surface reaction CH₂CHCH₂O_ads → CH₂CHCH₂_ads + O_ads on single-crystal Ru(0001)
functional: harmonic transition-state theory on RPBE//rev-vdW-DF2
log10 of the forward rate constant in s⁻¹ (200 °C): 7.3
log10 of the forward rate constant in s⁻¹ (300 °C): 8.3
log10 of the forward rate constant in s⁻¹ (400 °C): 9.1
log10 of the backward rate constant in s⁻¹ (300 °C, per site at unit coverages): 0.1

dissociation of adsorbed Mo(cyclo[CCHCHCHCHCH]) into Mo* and cyclo[CCHCHCHCHCH]* on Mo(110)
functional: harmonic transition-state theory on rev-vdW-DF2
remark: this method missed its lab check on barriers
log10 of the forward rate constant in s⁻¹ (200 °C): 6.7
log10 of the forward rate constant in s⁻¹ (300 °C): 7.8
log10 of the forward rate constant in s⁻¹ (400 °C): 8.6
log10 of the backward rate constant in s⁻¹ (300 °C, per site at unit coverages): 12.2